Formula & Space group & Case & Theory & Remark & Result \\
\hline
tetragonal perovskite BaTiO$_3$ & - & platinum-for-barium substitution (PtBa) & r²SCAN with HSE06 band edges & the perfect host is probably unstable at 0 K; not converged with the cell's size; spin-orbit coupling matters here, and is left out; a charge may not be stable; less sure for a partly filled d or f shell; an unsure finite-size correction; the host's gap is unsure & (6+/5+) charge transition level above the VBM 0.41 eV; (6+/5+) charge transition level below the CBM 2.90 eV \\
InGaZnO$_4$ & No. 10 & defect pair of gallium on the zinc site and zinc on the gallium site (GaZn–ZnGa), cation-ordered structure, total magnetic moment 1 μB for q = +1 and 0 μB for q = 0, metastable configuration at q = 0 & HSE06 & - & (+/0) charge transition level above the VBM 0.28 eV; (+/0) charge transition level below the CBM 2.73 eV \\
hexagonal La$_2$O$_3$ & - & nickel-for-lanthanum substitution (NiLa), total magnetization (μB): 1 for q = -2, 0 for q = -3 & DD-r²SCAN & it has rearranged away from the named sites; a lower electronic state was found & (2-/3-) charge transition level above the VBM 5.21 eV; (2-/3-) charge transition level below the CBM 0.82 eV \\
monoclinic HfO2 & P21/c & Mg on Hf's site next to W on Hf's site, in its lowest form at each charge & HSE06 & not checked against measurements & (-/2-) charge transition level above the VBM 4.00 eV; pressure coefficient of ε(-1/-2) − E$_V$ 18 meV/GPa; pressure coefficient of the depth of the (-1/-2) charge transition level below the conduction band edge -18 meV/GPa \\
As on Se's site in free-standing monolayer 1T-SnSe2 & - & - & dielectric-dependent range-separated hybrid r²SCAN & one charge is never the lowest in HSE06 (negative U); such values missed their lab check & (0/-) charge transition level above the VBM 1.23 eV; (0/-) charge transition level below the CBM 1.13 eV; position of the 0/-1 defect transition level relative to E$_{vac}$ -5.82 eV \\
MgZn$_7$Se$_8$ & No. 216 & rhodium-for-magnesium substitution (RhMg), chemically ordered alloy & r²SCAN with HSE06 band edges & less sure for a partly filled d or f shell; the host's gap may be too narrow & (+/0) charge transition level above the VBM 0.62 eV; (+/0) charge transition level below the CBM 1.88 eV; (0/-) charge transition level above the VBM 2.14 eV; (0/-) charge transition level below the CBM 0.35 eV \\
ZrSiO4 & I41/amd & Sb on Si's site & HSE06 & the host's gap may be too narrow; this method missed its lab check & (+/-) charge transition level above the VBM 3.86 eV; (+/-) charge transition level below the CBM 2.59 eV \\
interstitial Ga in amorphous LaAlO$_3$ & - & cell average, taking the minimum-energy configuration from each cell & DD-PBE0 on r²SCAN geometries & not checked against measurements; a learned potential made the glass & (3+/+) charge transition level above the VBM 3.78 eV \\
rutile MgF$_2$ & No. 136 & iron interstitial (Fe$_{i}$) & HSE06 & a lower state may be missing; less sure for a partly filled d or f shell; the host's gap may be too narrow; this method missed its lab check & (3+/2+) charge transition level above the VBM 2.51 eV; (3+/2+) charge transition level below the CBM 6.96 eV; (2+/+) charge transition level above the VBM 6.08 eV; (2+/+) charge transition level below the CBM 3.39 eV \\
HfZrO4 & Pc & Sc on Hf's site next to interstitial H, net spin 1 μB at charge -1 and 0 μB at charge -2 & HSE06 & one charge is never the lowest (negative U) & (-/2-) charge transition level above the VBM 3.02 eV; (-/2-) charge transition level below the CBM 2.60 eV \\
zinc-blende GaP & F-43m & vacancy of P, net spin 0 μB at charge -1 and 1 μB at charge -2 & HISS & one charge is never the lowest (negative U); this method missed its lab check & (-/2-) charge transition level above the VBM 2.40 eV; (-/2-) charge transition level below the CBM 0.14 eV \\
ordered inverse spinel Zn$_2$SnO$_4$ & No. 91 & selenium-for-oxygen substitution (SeO), 8d lattice site, coordination shell of 3 zinc and 1 tin atoms, mean neighbour distance 2.04 Å & r²SCAN with HSE06 band edges & an unsure finite-size correction; the host's gap may be too narrow & (4+/2+) charge transition level above the VBM 0.72 eV; (4+/2+) charge transition level below the CBM 2.55 eV \\
single Rh atom inserted into an amorphous SiCN:H network with 21 at.% H & - & cell average, taking the minimum-energy configuration from each cell & r2SCAN & not checked against measurements; the glass is a bond-switching model; the guest binds to a flaw of the glass in some cells & (3+/+) charge transition level above the VBM 0.09 eV; (+/-) charge transition level above the VBM 0.90 eV \\
F_Se in a puckered SnSe single layer without substrate & - & - & HSE06 & the defect holds the carrier little better than the perfect sheet does; an unsure charge correction; such values missed their lab check & (-/2-) charge transition level above the VBM 1.71 eV; (-/2-) charge transition level below the CBM -0.11 eV; position of the -1/-2 defect transition level relative to E$_{vac}$ -3.06 eV \\
zinc-blende BN & - & silver-for-boron substitution (AgB) & HSE06 & less sure for a partly filled d or f shell; the host's gap may be too narrow & (-/2-) charge transition level above the VBM 3.61 eV; (-/2-) charge transition level below the CBM 2.18 eV \\
α-quartz SiO2 & P3221 & Ga on Si's site next to S on O's site, in its lowest form at each charge & r2SCAN & not checked against measurements & (+/0) charge transition level above the VBM 1.16 eV \\